First-principles data

Within DFT-LDA, AlN is found to have a mean electron effective mass of 0.30 electron masses.
Within DFT-LDA, WMoSe3Te (space group P3m1) (-2.25% [11-20] uniaxial strain) (remark: doubtful) is found to have a mean electron effective mass of 0.50 electron masses.
ScAlO3 (space group C2/m) (under biaxial strain of +4.5% in the (001) plane, other dimensions fixed) was studied in GGA-PBEsol, where its mean electron effective mass equals 0.53 electron masses.
InGaAlP3 (space group P3m1) (under biaxial strain of +2% in the (0001) plane, other dimensions fixed) was studied in TASK, where its mean electron effective mass equals 0.18 electron masses.